DFT results

Calculations on YFeNi (Imma) with DFT (r2SCAN) yield a L* of 80, an a* value of 1, a b* (CIELAB color) of 4 and a chroma in the CIE L*a*b* colour space of 4. Calculations on Ca2Au (C2/m) with DFT (r2SCAN) yield a L* of 87, an a* value of -2, a b* (CIELAB color) of 10 and a chroma in the CIE L*a*b* colour space of 10. With DFT (r2SCAN), we obtain for ScMgIn (P6_3/mmc) a L* of 78, an a* value of 2, a b* (CIELAB color) of -4 and a chroma in the CIE L*a*b* colour space of 5. With DFT (r2SCAN), we obtain for Rb2Al2SnSi (P4mm) a L* of 72, an a* value of -6, a b* (CIELAB color) of -7 and a chroma in the CIE L*a*b* colour space of 9. Calculations on Er5Au2Bi (I4/mcm) with DFT (r2SCAN) yield a L* of 74, an a* value of 3, a b* (CIELAB color) of 8 and a chroma in the CIE L*a*b* colour space of 8. Calculations on V2WMn (P4/mmm) with DFT (r2SCAN) yield a L* of 80, an a* value of 3, a b* (CIELAB color) of 0.00 and a chroma in the CIE L*a*b* colour space of 3. With DFT (r2SCAN), we obtain for Pd2Ag6Au (P4_2/mnm) a L* of 80, an a* value of 1, a b* (CIELAB color) of 5 and a chroma in the CIE L*a*b* colour space of 5. With DFT (r2SCAN), we obtain for Zr2Ir2Al (Immm) a L* of 71, an a* value of 4, a b* (CIELAB color) of -1 and a chroma in the CIE L*a*b* colour space of 4. Calculations on Ba2MgPd4In3 (P-4m2) with DFT (r2SCAN) yield a L* of 84, an a* value of -3, a b* (CIELAB color) of 22 and a chroma in the CIE L*a*b* colour space of 22. Calculations on Hf2ZrAl2 (P4/mbm) with DFT (r2SCAN) yield a L* of 71, an a* value of 2, a b* (CIELAB color) of 1 and a chroma in the CIE L*a*b* colour space of 3. With DFT (r2SCAN), we obtain for La3Ir8Sn (R3m) a L* of 83, an a* value of 1, a b* (CIELAB color) of 7 and a chroma in the CIE L*a*b* colour space of 7. With r2SCAN+rVV10, we obtain for Ca3MgNi2 (C2/m) a L* of 78, an a* value of 1, a b* (CIELAB color) of 4 and a chroma in the CIE L*a*b* colour space of 5. Calculations on Sc2FeGeC (P4/mmm) with DFT (r2SCAN) yield a L* of 73, an a* value of 0.00, a b* (CIELAB color) of -1 and a chroma in the CIE L*a*b* colour space of 1. With DFT (r2SCAN), we obtain for LaPtGe (Imm2) a L* of 73, an a* value of -1, a b* (CIELAB color) of -3 and a chroma in the CIE L*a*b* colour space of 3. Calculations on Y5AgAu4 (P4/mmm) with DFT (r2SCAN) yield a L* of 67, an a* value of 10, a b* (CIELAB color) of 8 and a chroma in the CIE L*a*b* colour space of 13. With DFT (r2SCAN), we obtain for Nb2Ni2Al (Cmmm) a L* of 80, an a* value of 0.00, a b* (CIELAB color) of 1 and a chroma in the CIE L*a*b* colour space of 1.